Simulation summary

Crystal & Space group & System & Theory & Remark & Result \\
\hline
Ba5Zr2Ti2NbN10 & P4 & wavelength: 1550, thickness: 10 & r2SCAN+rVV10 & - & lowest principal plasma energy 1.16 eV; intermediate principal plasma energy normalized to the largest 1; width of the transparency window above the lowest plasmon 1.41 eV; reflectance (1550 nm) 51 %; plasmonic quality factor −ε$_{1}$/ε$_{2}$ at 1550 nm 0.12; L* 56 \\
gallium(I) sulfide & P6$_{3}$/mmc & (10$\bar{1}$1) surface & r2SCAN+rVV10 & - & workfunction 4.4 eV \\
AgAuNa$_{4}$ & P4/mcc & - & r2SCAN meta-GGA & - & magnetic moment per atom 0.0 μB per atom \\
AlGa$_{2}$LaN$_{4}$ & P3$_{1}$21 & (0001) surface, another cut & r2SCAN meta-GGA & may be polar & surface energy 2.6 J/m^2 \\
Bi$_{4}$Pb$_{7}$Se$_{2}$Te$_{11}$ & P$\bar{1}$ & - & r2SCAN+rVV10 & - & bulk elastic modulus 32 GPa \\
AgBi$_{5}$Te$_{2}$ & R$\bar{3}$m & - & r2SCAN+rVV10 & - & magnetic moment per atom 0.0 μB per atom \\
PbSb2O6-type calcium metaantimonate & - & (2$\bar{1}$$\bar{1}$2) surface & r2SCAN meta-GGA & - & surface energy 1.2 J/m^2 \\
C$_{9}$Mo$_{7}$Sc$_{2}$ & P$\bar{6}$m2 & - & r2SCAN meta-GGA & - & formation enthalpy -0.3 eV atom⁻¹ \\
BeSc$_{2}$Si$_{3}$ & P6/mmm & (11$\bar{2}$1) surface & r2SCAN+rVV10 & - & surface energy 1.4 J/m^2 \\
trirutile zinc antimonate & - & - & HSE06 hybrid DFT & - & formation enthalpy -1.4 eV atom⁻¹ \\
FeSn2 & I4/mcm & (112) surface & r2SCAN meta-GGA & - & workfunction 4.2 eV \\
B12O15N2 & R32 & - & HSE06 hybrid DFT & - & average volume per atom 14 Å3/atom \\
C$_{2}$CoMgO$_{6}$ & R$\bar{3}$ & - & r2SCAN+U & - & ρ$_{calc}$ 3.62 g/cc; decomposition energy (negative if stable) 0 meV/atom \\
Al$_{2}$Be$_{3}$GeSe$_{4}$ & C2 & (10$\bar{1}$) surface & r2SCAN+rVV10 & - & surface energy 0.8 J/m^2 \\
ordered InAs$_{0.25}$P$_{0.75}$ & Pmn2$_{1}$ & - & r2SCAN+rVV10 & - & magnetic moment per atom 0.0 μB per atom \\
dicalcium nitride & Pbcn & - & r2SCAN+rVV10 & - & formation enthalpy -0.7 eV atom⁻¹ \\